We ran MACE-MPA-0 (machine-learned potential) on the V<sub>Al</sub>[0] defect in ordered MgGa<sub>0.5</sub>Al<sub>1.5</sub>O<sub>4</sub> in #166 (28-atom cell, from the pure elements) and found that its formation energy is 11.98 eV.
When a neutral Y-on-Tb antisite in TbYGa4 in P6/mmm (24-atom cell, from the pure elements) is calculated with MACE-MPA-0 (machine-learned potential), the formation energy is -0.01 eV.
We ran PET-MAD-S 1.6 (machine-learned potential) on a neutral La interstitial in LaPd2As2 in I4/mmm (25-atom cell, from the pure elements) and found that its formation energy is 2.41 eV.
We ran r2SCAN+D3(BJ) on the V<sub>Ti</sub>[0] defect in titanium trisulfide (TiS<sub>3</sub>) in #11 (32-atom cell, Ti-rich) and found that its formation energy is 7.59 eV.
We ran PBE on a neutral Zn-on-Mg antisite in MgZnO2 in Pmn21 (32-atom cell, from the pure elements) and found that its formation energy is 2.39 eV.
We ran MACE-MPA-0 (machine-learned potential) on the Zr<sub>Hf</sub>[0] defect in ordered Hf<sub>0.5</sub>Zr<sub>0.5</sub>N in #129 (32-atom cell, from the pure elements) and found that its formation energy is 0.11 eV.
We ran PBEsol on the V<sub>Sb</sub>[0] defect in ordered AlP<sub>0.6</sub>Sb<sub>0.4</sub> in #119 (30-atom cell, from the pure elements) and found that its formation energy is 2.51 eV.
We ran PBEsol on the S<sub>Sn</sub>[0] defect (6-fold site) in Sn<sub>2</sub>SO<sub>3</sub> in #166 (24-atom cell, from the pure elements) and found that its formation energy is 3.72 eV.
We ran PBEsol on a neutral B vacancy (site 2 of 2) in MnCoB2 in I-4m2 (32-atom cell, from the pure elements) and found that its formation energy is 2.03 eV.
We ran SevenNet-0 (machine-learned potential) on a neutral P vacancy in Si2P2S in Cmc21 (30-atom cell, from the pure elements) and found that its formation energy is 1.54 eV.
When the V<sub>Ca</sub>[0] defect in Co<sub>2</sub>CaP<sub>2</sub> in #139 (25-atom cell, from the pure elements) is calculated with PBEsol, the formation energy is 3.15 eV.
We ran PBE on a neutral Al-on-Ga antisite in GaAl2NAs2 in Imm2 (30-atom cell, from the pure elements) and found that its formation energy is -0.87 eV.
We ran PET-OMAD-S (machine-learned potential) on the V<sub>In</sub>[0] defect in InTl<sub>5</sub>Y<sub>2</sub> in #139 (32-atom cell, from the pure elements) and found that its formation energy is 0.92 eV.
When the V<sub>O</sub>[0] defect (site 2 of 3) in SnNa<sub>4</sub>O<sub>3</sub> in #1 (32-atom cell, from the pure elements) is calculated with PBEsol, the formation energy is 4.34 eV.
We ran LAK on a neutral Te vacancy (site 1 of 2) in Cd5S2SeTe2 in Cm (30-atom cell, from the pure elements) (remark: doubtful: it includes the strain energy of another functional's geometry) and found that its formation energy is 1.63 eV.
We ran MACE-MPA-0 (machine-learned potential) on the La<sub>Y</sub>[0] defect in Al<sub>2</sub>YLaO<sub>6</sub> in #155 (40-atom cell, from the pure elements) and found that its formation energy is -0.11 eV.
When the V<sub>As</sub>[0] defect in ordered Ga<sub>0.5</sub>Al<sub>0.5</sub>P<sub>0.75</sub>As<sub>0.25</sub> in #38 (32-atom cell, from the pure elements) is calculated with PET-OMat-S (machine-learned potential), the formation energy is 3.14 eV.
When the V<sub>S</sub>[0] defect in ordered Rb<sub>2</sub>S<sub>0.5</sub>Te<sub>0.5</sub> in #166 (24-atom cell, from the pure elements) is calculated with r2SCAN, the formation energy is 4.15 eV.
When the N<sub>i</sub>[0] defect in cubic Laves phase Ir<sub>2</sub>Sr (24-atom cell, Sr-rich) is calculated with LAK (remark: doubtful: it includes the strain energy of another functional's geometry), the formation energy is 0.42 eV.
When a neutral W-on-Mo antisite (next to 3 Se and 3 Te) in WMo3Se4Te4 in Imm2 (24-atom cell, from the pure elements) is calculated with r2SCAN+rVV10 (remark: doubtful: it includes the strain energy of another functional's geometry), the formation energy is 0.55 eV.
We ran LDA on the Hf<sub>Nb</sub>[0] defect (site 1 of 2) in Nb<sub>2</sub>ZrHf<sub>2</sub>S<sub>10</sub> in #1 (30-atom cell, from the pure elements) (remark: doubtful: it includes the strain energy of another functional's geometry) and found that its formation energy is -1.70 eV.
We ran PBE on the Si<sub>Ge</sub>[0] defect (site 2 of 2) in ordered Ge<sub>0.75</sub>Si<sub>0.25</sub>O<sub>2</sub> in #71 (36-atom cell, from the pure elements) (remark: doubtful) and found that its formation energy is -2.82 eV.
When the V<sub>Al</sub>[0] defect (site 2 of 3) in hafnium trialuminide (HfAl<sub>3</sub>) in #12 (32-atom cell, Al-rich) is calculated with r2SCAN, the formation energy is 1.91 eV.
When the V<sub>Zr</sub>[0] defect in SnZrSe<sub>4</sub> in #12 (36-atom cell, from the pure elements) is calculated with PET-MAD-S 1.6 (machine-learned potential) (remark: doubtful: it includes the strain energy of another functional's geometry), the formation energy is 8.74 eV.